1. ordered NbAs0.125P0.875 [Cmm2, orthorhombic], pressure: 12 GPa: r2SCAN meta-GGA longest distance from P to its first shell of neighbours 2.520 Å, change in volume -5.460 %
2. NiSiGe [F-43m, cubic]: optPBE-vdW energy of formation -0.1 eV/atom